Calculated properties

HSE12 run on BaPb3O4 in Cmmm (remark: doubtful) finished: electron effective mass = 0.21 electron masses
r2SCAN meta-GGA run on MgHgZn2TeSe3 in Cm finished: electron effective mass = 0.13 electron masses
r2SCAN+SOC run on NaLi2Y3S6 in C2/m (remark: doubtful) finished: electron effective mass = 0.51 electron masses
DFT (PBEsol) run on CaIn2Te4 in I422, -4.5% biaxial strain in the (001) plane, other dimensions held finished: electron effective mass = 0.28 electron masses
vdW-DF-cx run on C9H5N in P-1 (remark: doubtful) finished: electron effective mass = 2.34 electron masses
BEEF-vdW run on YTaN2O in P4mm finished: electron effective mass = 0.32 electron masses
HSE06+D3(BJ) run on α-oxygen (O), -4.5% biaxial strain parallel to (100), zero out-of-plane strain (remark: doubtful: the cells may differ in a second way, such as a distortion that only some of them made, so their differences needn't come from the stated change) finished: electron effective mass = 2.20 electron masses
r2SCAN meta-GGA run on aluminum sulfide in I41md finished: electron effective mass = 0.43 electron masses
DFT (PBEsol) run on Rb2TeCl4Br2 in I4/mmm, at the lattice parameters of Cs2TeCl4Br2 finished: electron effective mass = 0.52 electron masses
GLLB-SC run on SrPdCl6 in R-3 finished: electron effective mass = 2.89 electron masses
r2SCAN meta-GGA run on C8H6N2O2S4 in P-1, pressurized to 1.5 GPa finished: electron effective mass = 0.79 electron masses
BLYP run on Ba3As2S8 in P-3m1, +1.5% biaxial strain parallel to (0001), zero out-of-plane strain finished: electron effective mass = 0.43 electron masses
r2SCAN meta-GGA run on Pb3Te2Br2 in C2/m finished: electron effective mass = 0.24 electron masses
HLE16 run on PbMg7S6Se2 in P3m1 finished: electron effective mass = 1.62 electron masses
DFT-LDA run on indium arsenate in P21/c finished: electron effective mass = 0.20 electron masses
r2SCAN meta-GGA run on Sn2ZrGe3Se12 in P1 finished: electron effective mass = 1.66 electron masses